At the r²SCAN+rVV10 level, a gain peak (mostly the symmetric C-H stretch of CH2 bonded to two C; the lower in wavenumber of 2 such) in the infrared difference spectrum (after less before, reacting groups only, field normal to the surface, 20 cm-1 line width) of the step O-H* + Ir(EtCp)(cod) → O-Ir(cod)* + EtCpH (cod = 1,5-cyclooctadiene) on (101) surface of α-cristobalite SiO₂ with 4.9 Q³ silanols/nm² (1.6 nm² cell) (remark: such values missed their lab check in r2SCAN+rVV10; the product may have lower forms) shows a harmonic frequency of 2989 cm⁻¹.
At the r²SCAN+rVV10 level, the band of the Zn-O stretch of O bonded to two Ga and two Zn (mixed with the Zn-C stretch of CH2 bonded to C and Zn; one mode per cell) at the reacting site before the step O-H* + O-ZnEt* → (O)2Zn* + C2H6 (earlier: ZnEt2 binds at O-H and loses Et as C2H6) on amorphous InGaZnO₄ with a surface OH density of 6.9 nm⁻² (1.2 nm² cell) (remark: such values missed their lab check in r2SCAN+rVV10; one small patch, and a learned potential made the glass) shows a harmonic frequency of 582 cm⁻¹ and a harmonic frequency ω of the deuterated analog (D for H) of 575 cm⁻¹.